Simulation summary

With r2SCAN, we obtain for Hf$_5$Ru$_6$Ga [Immm, no. 71] a states at Fermi level with spin-orbit coupling of 0.21 per eV per atom. Calculations on InTe$_5$ [Cm, no. 8] with r2SCAN+rVV10 yield a states at Fermi level with spin-orbit coupling of 0.60 per eV per atom. Calculations on Ba$_5$Sr$_5$Bi$_6$ [Amm2, no. 38] with r2SCAN+rVV10 yield a states at Fermi level with spin-orbit coupling of 0.003 per eV per atom. With r2SCAN+rVV10, we obtain for Ba3Pd4Sb4 [C2/m] a states at Fermi level with spin-orbit coupling of 0.45 per eV per atom. With r2SCAN, we obtain for Y2BiO5 [P21/c] a states at Fermi level with spin-orbit coupling of 0.06 per eV per atom. Calculations on Cr5Te2Se6 [C2/m] with r2SCAN yield a states at Fermi level with spin-orbit coupling of 0.21 per eV per atom. Calculations on Sr$_3$ScSn$_2$O$_9$ [P$\bar{3}$m1, no. 164] with r2SCAN yield a states at Fermi level with spin-orbit coupling of 0.34 per eV per atom. With r2SCAN+rVV10, we obtain for RbNiPaTe4 [P21/m] a states at Fermi level with spin-orbit coupling of 0.50 per eV per atom.